MnCoNi2 (space group F-43m)
functional: LDA
computed band gap Eg: 0.0 eV

Cd2GeZnO4 (space group Amm2), at 6 GPa
functional: PBE+D3(BJ)
computed band gap Eg: 0.9 eV

CdHgSSe (space group R3m)
functional: SCAN
remark: doubtful: so small a gap may close between the k-points
computed band gap Eg: 0.0 eV

InGa2AsSb2 (space group I-4m2), -0.5% uniaxial strain along [100]
functional: PBEsol
computed band gap Eg: 0.0 eV

monoclinic K2SnCl6
functional: PBE
computed band gap Eg: 2.9 eV

hexagonal Rb3Sb, -2.4% biaxial strain in the (0001) plane
functional: PBE0@PBE
remark: doubtful: the step to a band edge, which was taken from another method's bands, may not hold here
computed band gap Eg: 1.3 eV
experiment: Rb3Sb (cubic): band gap 1.0 eV (p-type)

CaCl2-type VO2 (space group Pnnm)
functional: PBE
computed band gap Eg: 0.0 eV
experiment: VO2 (phase not stated): band gap 0.6 eV (insulating phase)

HfPtSSe3, two-dimensional (2D) nanosheet
functional: LDA
computed band gap Eg: 0.5 eV

AsSbSeTe2, two-dimensional (2D) nanosheet, +1.5% biaxial strain in its plane
functional: PBE
computed band gap Eg: 0.5 eV

ZnHgSSe (space group R3m), +1% biaxial strain in the (0001) plane, other dimensions held
functional: PBE
computed band gap Eg: 0.2 eV

BaMgC2O6 (space group R-3m)
functional: PBE
computed band gap Eg: 4.1 eV

MgHgSe2 (space group P-4m2), on the lattice of CdHgSe2
functional: PBE
computed band gap Eg: 0.4 eV